A (100)-oriented film of BiMgS2Br (around 13 Å in thickness, indices relative to the ordered structure's axes, outermost Bi exchanged for La) was studied in DFT-PBEsol, where its electron affinity equals 2.16 eV.

The point defect Ni_Fe (site 2 of 2) in Fe4Mn3 (space group No. 146) (1 out of 20) was studied in r2SCAN+rVV10 (remark: doubtful: it includes the strain energy of another functional's geometry), where its substitution energy equals -2.96 eV.

Within DFT-r2SCAN, YPdAs2 (space group C2/m) is found to have a lattice constant a of 5.733 Å, a lattice constant b of 5.733 Å and a lattice constant c of 10.01 Å.

Within PET-OMat-S (machine-learned potential), ZnHf5 (space group No. 65) is found to have a volume of 21.0 Å³ per atom.

Within DFT-HSE06, the (100) surface of Sr3Ga4 (space group Immm) (8.6 Å film) is found to have a calculated band gap of 0.00 eV.

ZnCuPtTa(110) (space group No. 216) (17.4 Å thick film) was studied in AM05, where its work function equals 4.48 eV.

An isolated sheet of HfTeHI (space group No. 160) (2-layer-thick film) was studied in TASK (remark: doubtful), where its electron affinity equals 1.83 eV.

Within DFT (LDA), an isolated sheet of CrPO5 (space group No. 85) (2-layer-thick film) is found to have an ionization potential of 7.01 eV.

Within CAM-B3LYP, As substituting for P (site 4 of 4) in Ge4RuP4 (space group P1) (1 in 16) is found to have a calculated widest gap near the Fermi level of 4.571 eV and a calculated gap between filled and empty levels of 4.571 eV.

Bi substituting for Sb (site 2 of 4) in Al8As3Sb5 (space group Pm) (1 in 20) was studied in MACE-MPA-0+D3(BJ) (machine-learned potential), where its substitution energy equals 0.61 eV.

Within HISS, the point defect Ag_Co in D019 Co3Mo (1 out of 18) is found to have a density of states within about 0.4 eV of the Fermi level of 0.397 states/eV per atom, a spin polarisation near the Fermi level of 15.51 %, a net spin moment of the cell of 34.62 μB and a largest spin moment on one atom of 2.033 μB.

Within r2SCAN+D3(BJ), an isolated sheet of LiCN4H2O (space group No. 2) (1 layer thick) is found to have an electron affinity of 1.36 eV.